Simulation summary

With DFT (r2SCAN), we obtain for an O atom (bonded to 2 In and 1 Ga; 3.64 Å from the defect) at interstitial H (charge -1; as H on metal; nearest metals In at 1.7 Å, Zn at 2.8 Å, In at 3.1 Å, Ga at 3.2 Å and Ga at 3.2 Å) in non-crystalline In–Ga–Zn oxide with [In]:[Ga]:[Zn] = 3:2:1 (remark: not checked against measurements; a learned potential made the glass; usually not the lowest form at this charge; without the cell's charged background, about 0.2 eV higher per unit of positive charge; with the core hole its sign may differ) an initial-state oxygen 1s core-electron binding energy minus its mean value in the film without defects of 0.52 eV and an initial-state O 1s core-level binding energy shift relative to the same atom in the defect-free structure of -0.02 eV. With r²SCAN+rVV10, we obtain for the reaction MoO2Cl2 → MoOCl2* + O* (dissociative adsorption) on adsorbate-free Mo(110) (1.12 nm² surface cell) (remark: other bonds change too) a ZPE(TS) − ZPE(initial state of the path) of -0.02 eV, a zero-point energy correction to the transition-state energy relative to the separated reactants of -0.02 eV and a zero-point vibrational energy (ZPVE) correction to the reaction energy of the product relative to the separated reactants of 0.01 eV. Calculations on the reaction O-H* + RuCpEt(CO)2 → O-RuEt(CO)2* + CpH (RuCpEt(CO)2 = dicarbonyl(cyclopentadienyl)(ethyl)ruthenium) on β-Si3N4(0001) surface with OH and NH densities of 6.0 and 6.0 nm⁻², respectively (1.50 nm² supercell) with r²SCAN+rVV10 (remark: the slab has a lower form) yield a H–C separation at the saddle point for the bond that forms of 1.36 Å, a Ru–O separation at the saddle point for the bond that forms of 2.20 Å, a d_TS(O–H) of the bond cleaved in the reaction of 1.26 Å and a minimum possible magnitude of the transition state's imaginary frequency of 1039 cm^-1. With HSE06 on r²SCAN geometries, we obtain for an O atom (bonded to 3 Ga at 1.85 to 1.99 Å) in non-crystalline Ga2O3 (defect-free quenched configuration #4) (remark: such values missed their lab check; a learned potential made the glass) a ¹⁷O NMR quadrupolar coupling parameter C_Q of 5.67 MHz. With ωB97X-D3(BJ), we obtain for gaseous Mg(iPr-amd)2 (name: bis(N,N'-diisopropylacetamidinato)magnesium) a Hirshfeld atomic charge of Mg of 0.51 e and a Hirshfeld charge on each N,N'-diisopropylacetamidinato ligand of -0.26 e. Calculations on the reaction Zr(SiH3)4(g) + e⁻ → Zr(SiH3)3⁺(g, rearranged) + SiH3(g) + 2e⁻ with PBE0-D3(BJ)//ωB97X-D3(BJ) (remark: not checked against measurements) yield a thermochemical threshold E_th(0 K) of 7.91 eV. With detailed balance with unit sticking on optB88-vdW//rev-vdW-DF2, we obtain for Cu(111) with adsorbed CH3NH2 (remark: the same calculation in rev-vdW-DF2 missed its lab check on binding energies) a log10(k_des/s⁻¹) at 200 °C of 8.0, a log10(k_des/s⁻¹) at 300 °C of 9.4 and a log10(k_des/s⁻¹) at 400 °C of 10.3. Calculations on an In atom (bonded to 6 O; 3.04 Å from the defect) at interstitial H (charge -1; as a hydroxyl; nearest metals Zn at 2.4 Å, Zn at 2.4 Å, Zn at 2.6 Å, In at 2.9 Å and In at 3.0 Å) in non-crystalline In–Ga–Zn oxide with [In]:[Ga]:[Zn] = 2:1:2 with DFT (r2SCAN) (remark: such values missed their lab check, which had only other elements; a learned potential made the glass; it may ionize in a larger cell; metals trap two of the electrons, and in HSE06 such forms are almost never as stable as charge +1; includes a lasting rearrangement of the glass) yield a C_Q(¹¹⁵In) of 216 MHz and an EFG asymmetry parameter η of 0.31. Calculations on a Zn atom (bonded to 4 O; 3.64 Å from the defect) at interstitial H (charge -1; as H on metal; nearest metals Ga at 1.7 Å, Zn at 1.7 Å, Zn at 3.4 Å, In at 3.6 Å and Zn at 3.6 Å) in amorphous InGaZnO4 of low density (4.75 g/cm³) with DFT (r2SCAN) (remark: not checked against measurements; a learned potential made the glass; usually not the lowest form at this charge; without the cell's charged background, about 0.2 eV higher per unit of positive charge; with the core hole its sign may differ) yield an initial-state zinc 1s core-electron binding energy minus its mean value in the film without defects of -0.24 eV and an initial-state Zn 1s core-level binding energy shift relative to the same atom in the defect-free structure of -0.35 eV. With DFT (r2SCAN), we obtain for Fe migration by the interstitial mechanism in monoclinic HfO2 in P21/c (path: the lowest for long-range travel within one plane, charge 0) (remark: the supercell may bias an open shell's anisotropy; not checked against measurements) a migration barrier at a hydrostatic volumetric strain of -1.5% of 2.480 eV, a migration barrier at a hydrostatic volumetric strain of +1.5% of 2.232 eV, an E_m at -2% biaxial (001) in-plane strain of 2.682 eV, a hopping barrier at ε = -1% under uniaxial stress σ ∥ [100] of 2.377 eV and a hopping barrier at ε = +1% under uniaxial stress σ ∥ [100] of 2.336 eV. With DFT (r2SCAN), we obtain for Cl substituting for Al at the Al3Sc(111)/N-terminated WC-type TaN(0001) coincidence interface (most open Al site, solute density 1/0.87 nm⁻², coincidence cell 1:4, twist 0°, ε(TaN) = -1.6%, -1.6%) (remark: not checked against measurements; an idealized interface, with no sites tried inside the TaN) a segregation energy relative to a substitutional site in bulk Al3Sc (negative = favorable segregation) of -0.49 eV. With r²SCAN+rVV10, we obtain for NMe3 adsorbed on bare C54-TiSi2(001) (coverage 0.64 per nm², intact) (remark: the thin slab distorts; the surface is metastable, as it has a lower form) a net Bader charge of the adsorbate of -0.03 e and a ΔΦ_ads of -0.57 eV. With DFT (r2SCAN), we obtain for polar orthorhombic (Pca21) Hf0.5Zr0.5O2 with In on 12.5% of the cation sites and Nb on 12.5% of the cation sites (stress-free, one quasi-random Hf12Zr12In4Nb4O64 cell, single domain, axis 1 the long one and 3 along the polarization as counted from fluorite) (remark: not checked against measurements) an elastic stiffness C11 of 279 GPa, an elastic stiffness C22 of 371 GPa, an elastic stiffness C33 of 366 GPa, an elastic stiffness C23 of 121 GPa, an elastic stiffness C13 of 74 GPa and an elastic stiffness C12 of 107 GPa. With DFT (r2SCAN), we obtain for a Zn atom (bonded to 4 O; 3.66 Å from the defect) at an O vacancy (charge +2; the missing O was bonded to 2 In, 1 Ga and 1 Zn; nearest metals In at 2.2 Å, Ga at 2.3 Å, In at 2.3 Å, Zn at 2.9 Å and Zn at 3.4 Å) in amorphous In-Ga-Zn oxide (In:Ga:Zn = 2:1:3) (remark: such values missed their lab check; a learned potential made the glass; includes a lasting rearrangement of the glass) a nuclear quadrupole coupling constant C_Q of ⁶⁷Zn of 18.2 MHz and an EFG asymmetry parameter η of 0.70. Calculations on O on P's site at the coherent twin boundary on (111) in InP in F-43m (a rotation twin, charge +1, relative to its site in the bulk on the polar fault's lower-energy side) with HSE06 on r²SCAN geometries (VASP) (remark: not checked against measurements; uncertain by about 0.005 eV from the potential step across the fault) yield an E_site at d = 1.3 Å from the fault center (cation-face side, hexagonal layer) of -0.031 eV and a segregation energy E_seg (negative if favorable) in locally cubic stacking, 2.1 Å from the fault center on the anion-face side of 0.024 eV. Calculations on the reaction Ir(Me-amd)* → Ir* + Me-amd* on Si-terminated IrSi(011) (axes b < a < c) (Me-amd: N,N'-dimethylacetamidinate) with harmonic transition-state theory on RPBE//rev-vdW-DF2 yield a log10 k_fwd (s⁻¹) at 200 °C of 2.2, a log10 k_fwd (s⁻¹) at 300 °C of 4.0, a log10 k_fwd (s⁻¹) at 400 °C of 5.3 and a log10 k_b (s⁻¹ per site, unit coverages) at 300 °C of 6.0. Calculations on Cl on S's site with added H near the interface of amorphous HfO2 on monolayer MoS2 (1L-MoS2 side of interface 1, defect-interface separation 1.3 Å) with HSE06+D3(BJ) (remark: one site in one model; this method missed its lab check) yield a (+2/+1) charge transition level above the VBM of monolayer MoS2 of 1.55 eV and a (+1/0) charge transition level above the VBM of monolayer MoS2 of 1.92 eV. Calculations on the Al-for-Zr substitution in a metal-insulator-metal structure (TiN(111) electrodes, orthorhombic Hf0.5Zr0.5O2, 5.6 excess O per nm²) (6-fold O-coordinated site in o-Hf0.5Zr0.5O2, 3.1 Å from the outer electrode plane at interface 2, 6.3×10¹³ cm⁻²) with LAK (remark: one site in one model; the oxide holds a little charge at the Fermi level; only its sign was checked against measurements) yield a shift of the metal/oxide barrier for electrons (positive toward higher effective work function) of 0.11 eV. Calculations on a Pt(Si) center in Pt2Si in I4/mmm with DFT (r2SCAN) yield a relaxation volume V_rel calculated with a supercell of 216 lattice sites of 7.8 Å3, a d_min(defect–Pt) of 2.62 Å and a net atomic charge of the Pt defect atom from Bader analysis of -0.11 e. With transition-state theory on ωB97M-V//r²SCAN+rVV10 with a CCSD(T) cluster correction, we obtain for the reaction Si2H6(g) + H* → SiH3* + SiH4(g) (exchange with a surface group; the molecule's Si atom gives one of its own H atoms to the leaving group, and takes the surface's) at a surface Si atom on H-covered Si(001)-2×1, with one Ge atom just under the site (2.36 nm² surface cell) (remark: not checked against measurements) a log10 of the rate coefficient in s⁻¹ for crossing the barrier out of the adsorbed state at 800 °C of 3.3 and a log10 of the rate coefficient in s⁻¹ for crossing the barrier out of the adsorbed state at 1000 °C of 4.8. Calculations on the reaction AlH3(N(CH3)3)* → AlH2(N(CH3)3)* + H* on Ir(111) with optB88-vdW//rev-vdW-DF2 (remark: this method puts whole depositions too far uphill) yield a reaction energy E_rxn, non-interacting separate adsorbates of -0.09 eV. Calculations on the reaction C6H6N* + NH3 → aniline + NH2* at a full inhibitor layer of aniline (bound by aniline → C6H6N* + ½ H2; 1.9 per nm²) on clean ruthenium (0001) surface (1.57 nm² supercell) with r²SCAN+rVV10 yield a zero-point energy correction to the transition-state energy relative to the separated reactants of 0.00 eV. With DFT (r2SCAN), we obtain for V(Si)–Sn(Si) in c-Si (μ_tot(q = -1) = 1 μB, μ_tot(q = -2) = 0 μB) (remark: it has rearranged away from the named sites; one charge would lose its carrier to a band; such values missed their lab check) a Franck–Condon energy E_FC in final charge state -1, from the ground-state geometry of initial charge state -2 of 0.03 eV, a Huang-Rhys parameter for charge state -1, from the relaxed geometry of charge state -2 of 1.0, an effective vibrational quantum ħΩ at charge -1 along the generalized coordinate Q between charge states -1 and -2 of 27 meV, a Franck–Condon energy E_FC in final charge state -2, from the ground-state geometry of initial charge state -1 of 0.03 eV, a Huang-Rhys parameter for charge state -2, from the relaxed geometry of charge state -1 of 1.1 and an effective vibrational quantum ħΩ at charge -2 along the generalized coordinate Q between charge states -1 and -2 of 29 meV. Calculations on an isolated pair of neutral Cu and Se atoms (lowest electronic state found) with scalar-relativistic r²SCAN yield an energy of the next electron configuration found above the lowest at 0.25 Å separation of 0.79 eV, an energy of the next electron configuration found above the lowest at 0.35 Å separation of 0.92 eV, an energy of the next electron configuration found above the lowest at 0.4 Å separation of 0.98 eV, an energy of the next electron configuration found above the lowest at 0.5 Å separation of 0.78 eV, an energy of the next electron configuration found above the lowest at 1.1 Å separation of 0.19 eV and an energy of the next electron configuration found above the lowest at 1.2 Å separation of 0.42 eV. Calculations on tBuNH2 adsorbed on a free monolayer of MoS2 (adsorbed as the whole molecule, 0.72 per square nanometre) with ωB97M-V//r²SCAN+rVV10 (remark: not checked against measurements) yield an adsorption energy, negative when adsorption is favourable of -0.43 eV. Calculations on oxygen vacancy in Pt(111)/a-HfO2/Pt(111) stack (at interface 2, 2.1 Å away from the last atomic plane of the electrode, bonded to 2×Hf and 1×Pt, 9.9×10¹³ cm⁻²) with DFT (r2SCAN) (remark: one site in one model) yield a Bader electron transfer from the defect to the electrode of 0.92 and a closest Pt···Hf contact across the vacant site of 2.88 Å. With r²SCAN+SOC + Boltzmann transport, we obtain for Ta2Be in I4/mcm (remark: the same calculation in r2SCAN missed its lab check; the mean free path is too short for Boltzmann transport to be reliable) an electrical resistivity due to phonon scattering at 295 K, current along a of 39.5 μΩ cm, a c-axis phonon-limited resistivity at 295 K of 25.3 μΩ cm and a ρ_ph,avg at 295 K (average over directions) of 33.3 μΩ cm. With HSE06-D3(BJ)//r²SCAN+rVV10, we obtain for the reaction C2H5* → H* + C2H4(g) (β-hydride elimination; the group's β H atom goes to the C atom that bore the alkyl) at two neighbouring top atoms (C-C2H5 and C-H) on otherwise H-saturated 4H-SiC(000-1) (0.98 nm² surface cell) (remark: not checked against measurements; a lower path may exist) a forward reaction barrier, E_a,fwd of 4.17 eV and a backward barrier from the adsorbed products of 3.35 eV. Calculations on the etch step (*O)Si(CH3)3 + HI(g) → (*O)SiI(CH3)2 + CH4(g) (HI replacing CH3) on trimethylsilyl-passivated SiO2 (101) surface (α-cristobalite model) with 2.4 ≡Si-O-SiMe3 and 2.4 OH per nm² (1.63 nm² surface cell) with RPBE//r²SCAN+rVV10 (remark: r2SCAN+rVV10 missed its lab check on barriers) yield an activation barrier relative to the adsorbed state of 1.61 eV, an E_TS relative to the separated reactants of 1.73 eV, a backward barrier from the adsorbed product state of 2.39 eV and an effective barrier including desorption, defined as the largest rise from any state to a later state of 1.73 eV. With PBE0-D3(BJ), we obtain for the gas-phase reaction Ta(NEt)Et3 → Ta(NEt)Et2 + Et a Ta-C internuclear distance to the outgoing ligand in the undissociated reactant of 2.158 Å, a cumulative Wiberg-Mayer bond order of the leaving ligand to the remaining fragment of 0.85, a relaxed force constant of the breaking bond of 208 N/m, a net Bader charge on the leaving group in the reactant of -0.50 e and a vertical bond dissociation energy, electronic energy only of 364 kJ mol⁻¹. With r²SCAN+rVV10 with HSE06 band edges, we obtain for La on W's site in 2H-WSe2 in P63/mmc (remark: the carriers may be the host's own; not converged with the cell's size; less sure for a partly filled d or f shell; this method missed its lab check) a (0/−1) acceptor level above the valence band of 0.46 eV, a (0/−1) acceptor level below the conduction band of 1.04 eV, a (−1/−2) double acceptor level above the valence band of 0.86 eV and a (−1/−2) double acceptor level below the conduction band of 0.64 eV. Calculations on tantalum- and nitrogen-doped Hf0.5Zr0.5O2 in the nonpolar Pbcn o-phase (6.25% of cation sites and 3.12% of anion sites, respectively) (stress-free, Hf15Zr15Ta2O62N2 SQS supercell, one configuration) with HSE06 on r²SCAN+rVV10 geometries (remark: not checked against measurements) yield an E − E_Pca2_1 of 10.4 meV per formula unit.